First-principles data

At the r2SCAN meta-GGA level, CdAl12O19 in P63/mmc shows a r2SCAN high-frequency relative permittivity of 3.25.
At the r2SCAN+rVV10 level, ordered In₀.₂Al₀.₈Sb (100) in Imm2 shows a surface energy γ of 0.71 J m-2.